Be<sub>2</sub>Zn<sub>2</sub>SeS<sub>3</sub> [Cm] was studied in r²SCAN+D3(BJ)-ATM, where its electron effective mass equals 0.40 electron masses.
Within hybrid DFT (HSE06), Sn<sub>2</sub>ZnO<sub>3</sub> [P2<sub>1</sub>/m] is found to have an electron effective mass of 0.42 electron masses.
Within GAM, PtSn<sub>3</sub>S<sub>8</sub> [R-3m] is found to have an electron effective mass of 0.53 electron masses.
Within rev-vdW-DF2, ScWN<sub>3</sub> [Pm] is found to have an electron effective mass of 0.28 electron masses.
Within mBEEF, Ba<sub>2</sub>CdSeO<sub>6</sub> [Fm-3m] is found to have an electron effective mass of 0.19 electron masses.
CsRb<sub>2</sub>Au<sub>3</sub> [P4/mmm] was studied in DFT-PBEsol (remark: doubtful: the gap is so narrow that the bands may be inverted), where its electron effective mass equals 0.22 electron masses.
Within r²SCAN-L, ordered Hg<sub>0.25</sub>Mg<sub>0.75</sub>O [P-4m2] is found to have an electron effective mass of 0.32 electron masses.
Cs<sub>2</sub>SrCdCl<sub>6</sub> [Fm-3m] was studied in DFT (LDA), where its electron effective mass equals 0.37 electron masses.